First-principles data

| Crystal | System | Functional | Remark | Result |
|---|---|---|---|---|
| SnEt4 adsorbed on hydroxylated α-Al2O3(0001), with 15.3 bridging OH per nm² | 0.73 intact molecules per nm² | RPBE-D3//r2SCAN+rVV10 | not checked against measurements | adsorption energy (negative if bound) -0.86 eV |
| atomic N adsorbed on clean Si(100)-p(2×2) with buckled dimers | 0.85/nm² coverage | ωB97M-V//r2SCAN+rVV10 | the same calculation in r2SCAN+rVV10 missed its lab check | adsorption energy (negative if bound) -5.13 eV; adsorption energy (against half a free N2 molecule) -0.13 eV |